First-principles data

[r2SCAN+U] SmFe3(BO3)4 (space group R32): max. spin moment in a sphere (excl. 4f moments) = 4.04 Bohr magnetons
[r2SCAN+U] BaErMn2O5 (space group P4/nmm): max. spin moment in a sphere (excl. 4f moments) = 3.88 Bohr magnetons
[DFT (r2SCAN)] Mn2PrGe2 (space group I4/mmm, #139): max. spin moment in a sphere (excl. 4f moments) = 3.67 Bohr magnetons
[DFT (r2SCAN)] GaMnDy (space group P-62m, #189): max. spin moment in a sphere (excl. 4f moments) = 4.00 Bohr magnetons
[r2SCAN+U] Co2NdBaO5 (space group P4/mmm, #123): max. spin moment in a sphere (excl. 4f moments) = 2.22 Bohr magnetons
[DFT (r2SCAN)] Tb3FeGaS7 (space group P63): max. spin moment in a sphere (excl. 4f moments) = 3.33 Bohr magnetons, avg. spin splitting (VBM − 1 eV to VBM) = 0.018 eV, mean spin splitting ⟨ΔEs⟩ of the empty bands (lowest 1 eV) = 0.008 eV, energy of the lowest competing magnetic order relative to the lowest altermagnetic order = 0.0 meV per magnetic atom
[DFT (r2SCAN)] Mn2ErGe2 (space group I4/mmm, #139): max. spin moment in a sphere (excl. 4f moments) = 3.48 Bohr magnetons
[DFT (r2SCAN)] CoNd2BaS5 (space group I4/mcm, #140): max. spin moment in a sphere (excl. 4f moments) = 2.26 Bohr magnetons
[r2SCAN+U] NiTb2BaO5 (space group Immm, #71): max. spin moment in a sphere (excl. 4f moments) = 1.61 Bohr magnetons
[r2SCAN+U] CrNdTeO6 (space group P-31c, #163): max. spin moment in a sphere (excl. 4f moments) = 2.43 Bohr magnetons
[r2SCAN+U] MoNdBa2O6 (space group C2/m, #12): max. spin moment in a sphere (excl. 4f moments) = 0.52 Bohr magnetons
[DFT (r2SCAN)] Fe2Nd2Si2C (space group C2/m, #12): max. spin moment in a sphere (excl. 4f moments) = 1.63 Bohr magnetons